Q: What does r2SCAN give for the MoTi$_4$Te$_4$ (110) surface (I4/m, tetragonal)?
A: The r²SCAN ΔE$_{ads}$(H) is 0.36 eV, the r2SCAN-calculated adsorption energy E$_{ads}$ for OH is -0.945 eV and the E$_{ads}$(H) − E$_{ads}$(OH) (r²SCAN) is 1.31 eV.

Q: What does r2SCAN give for Cu$_9$LaLi$_2$ (R$\bar{3}$m, rhombohedral) (slab: large)?
A: The r²SCAN ΔE$_{ads}$(H) is -0.53 eV.